DFT results

With r²SCAN + transition-state theory, we obtain for hydrogen interstitial defect in a-In-Ga-O, In/Ga = 1/2 (model 4 (180 atoms/cell)) (remark: a learned potential made the glass; the activation energy is too high, to judge by measurements) a log₁₀(D / cm² s⁻¹) in charge state +1 at 100 °C of -20.9, a log₁₀(D / cm² s⁻¹) in charge state +1 at 200 °C of -16.8, a log₁₀(D / cm² s⁻¹) in charge state +1 at 300 °C of -14.1 and a log₁₀(D / cm² s⁻¹) in charge state +1 at 400 °C of -12.3.